First-principles data

cubic YAlF6 in Fm-3m, oxygen substitutional on fluorine | r2SCAN with HSE06 band edges | unpaired electron count at charge +1: 2 | unpaired electron count at charge 0: 1 | unpaired electron count at charge -1: 0.00
triclinic Sr2Ru3O10 in P-1, (201) surface plane, RuO4 (out of Ru2O10) termination above O | r2SCAN | work function φ: 5.13 eV
scheelite-type YVO4 in I41/a, (001) surface, ending in 2 O over YV | r2SCAN | tensile surface stress τ averaged over in-plane directions: 1.8 N/m
monoclinic BaAlNbO5 in C2/c, self-localized electron | r2SCAN | trapping energy: 0.44 eV | depth of the level below the bottom of the conduction band: 1.04 eV | distortion energy E_dist: 0.60 eV